DFT results

Compound  System  Method  Remark  Result
gaseous InCp  -  ωB97M-V//PBE0-D3(BJ)  -  ground-state multiplicity 1
gaseous Mo(dmae)⁺  cation of: (2-dimethylaminoethoxo)molybdenum  ωB97M-V//ωB97X-D3(BJ)  -  ground-state spin multiplicity (2S + 1) 5
gaseous RuMe⁻  anion of: methylruthenium  ωB97M-V//ωB97X-D3(BJ)  spin-contaminated  ground-state spin multiplicity (2S + 1) 3
gaseous Ru(PF3)2⁻  anion of: bis(trifluorophosphine)ruthenium  ωB97M-V//ωB97X-D3(BJ)  -  ground-state spin multiplicity (2S + 1) 2
gaseous Ru(C2H4)(CO)2  name: dicarbonyl(ethylene)ruthenium  ωB97M-V//ωB97X-D3(BJ)  -  ground-state spin multiplicity (2S + 1) 1
gaseous VOF2⁺  cation of: difluorooxovanadium  ωB97M-V//ωB97X-D3(BJ)  -  ground-state spin multiplicity (2S + 1) 1
gaseous RuCl4  -  ωB97M-V//ωB97X-D3(BJ)  a ground state's spin is unsure  spin multiplicity of the ground state 1
gaseous InMe(tBu)⁺  cation of: (tert-butyl)(methyl)indium  ωB97M-V//ωB97X-D3(BJ)  -  ground-state spin multiplicity (2S + 1) 1
gaseous Co(NH2)2⁻  anion of: diamidocobalt  ωB97M-V//ωB97X-D3(BJ)  -  ground-state spin multiplicity (2S + 1) 3
gaseous Ir(cod)Cp  cod: 1,5-cyclooctadiene  ωB97M-V//PBE0-D3(BJ)  -  ground-state multiplicity 1
gaseous WCl5(OMe2)  -  ωB97M-V//PBE0-D3(BJ)  -  ground-state multiplicity 2
gaseous HNC  name: hydrogen isocyanide  ωB97M-V//ωB97X-D3(BJ)  -  ground-state spin multiplicity (2S + 1) 1
gaseous SiF(NMe2)  name: (dimethylamido)fluorosilicon  ωB97M-V//ωB97X-D3(BJ)  -  ground-state spin multiplicity (2S + 1) 1
gaseous ZrMe3  -  ωB97M-V//PBE0-D3(BJ)  -  ground-state multiplicity 2
gaseous SbO2⁻  anion of: antimony dioxide  ωB97M-V//ωB97X-D3(BJ)  -  ground-state spin multiplicity (2S + 1) 1
gaseous NbBr2⁻  anion of: niobium dibromide  ωB97M-V//ωB97X-D3(BJ)  a ground state's spin is unsure  ground-state spin multiplicity (2S + 1) 5